Task: estimate the GGA-PBEsol result for tetragonal W₂MnPd₉ (#123) (remark: without LO-TO splitting).
Answer: highest Γ-point phonon frequency 221 1/cm

Task: estimate the r²SCAN result for orthorhombic SrCo₂Ga₂ (#70).
Answer: theoretical density 6.305 g/cm^3, average distance from each atom to its closest neighbor 2.497 Å, length of lattice vector a 5.730 Å, lattice constant b 10.14 Å, cell parameter along the c axis 12.51 Å and average of the 4 shortest interatomic distances from the Co site 2.332 Å

Task: estimate the GGA-PBEsol result for tetragonal InGa₂AlP₄ (#82).
Answer: calculated Eg (direct) 1.596 eV

Task: estimate the rVV10 result for triclinic C₁₀H₁₂P₂ (#2).
Answer: cell volume per atom 10 Å^3/atom

Task: estimate the HSE result for orthorhombic Ta₃Re₄Si (#47).
Answer: density of states N(E) averaged over approximately EF ± 0.2 eV 0.311 states/eV per atom

Q: What does GGA-PBEsol give for YMn2C2 (I4/mmm) (on the lattice of YMn2B2)?
A: The density of states N(E) averaged over approximately EF ± 0.2 eV is 0.811 states/eV per atom, the degree of spin polarisation around EF is -3.77 %, the maximum local spin moment is 0.786 Bohr magnetons, the MCA energy (positive for easy-axis anisotropy) is 0.072 meV per atom, the volumetric magnetocrystalline anisotropy Kmc (positive for easy axis, negative for easy plane) is 0.996 MJ/m³ and the μ_orb of the most magnetic element is 0.009 Bohr magnetons.

Q: What does r²SCAN+rVV10 give for VTe2 (P63mc)?
A: The theoretical density is 6.420 g/cm^3, the average distance from each atom to its closest neighbor is 2.718 Å, the length of lattice vector a is 3.679 Å, the cell parameter along the c axis is 13.51 Å and the average of the 6 shortest interatomic distances from the V site is 2.718 Å.

Q: What does MACE-MPA-0 (machine-learned potential) give for Ta6PtAl2 (P-62m)?
A: The lowest optical phonon frequency at Γ (imaginary shown as negative) is 68.37 1/cm.

Q: What does GGA-PBEsol give for a free-standing 2D crystal of tin(IV) sulfide?
A: The lowest optical phonon frequency at Γ (imaginary shown as negative) is 193.0 1/cm.

Q: What does DFT-LDA give for VCoGe (F-43m)?
A: The cell volume per atom is 13 Å^3/atom.

Task: estimate the GGA-PBEsol result for tetragonal HfZrNb₂Ga₂ (#107).
Answer: cell volume per atom 18 Å^3/atom

Q: What does TPSSh give for monoclinic Au₂CdSiS₃Te (#8)?
A: The calculated electronic band gap is 0.9 eV.

Q: What does r²SCAN give for TiFe4Zn (F-43m) (remark: doubtful)?
A: The net spin moment is 1.1 μ_B/atom.

Task: estimate the HSE result for trigonal Eu₂H₃I (#164).
Answer: net spin moment 2.3 μ_B/atom

Task: estimate the HSE06@PBE result for corundum-type Mg₄Ta₂O₉ (P-3c1 order with 50% unlike pairs).
Answer: calculated Eg (direct) 6.183 eV

Task: estimate the r²SCAN result for tetragonal MgCu₂SiS₄ (#121) (remark: without LO-TO splitting).
Answer: highest Γ-point phonon frequency 501 1/cm